Calculated properties

DFT (PBE) predicts that Nb2PbSrO6 in P4/mmm, #123 (+1% biaxial strain in the (001) plane) has a density of states N(E) averaged over approximately EF ± 0.2 eV of 0.332 states/eV per atom, a ΔE vs. the undeformed cell of 2.930 meV/atom and a ⟨σ∥⟩ (tension positive) of 3.354 GPa. DFT (PBEsol) gives AlGaInP3 in P3m1, #156 (on the lattice of InGaAlAs3) a B0 of 45 GPa.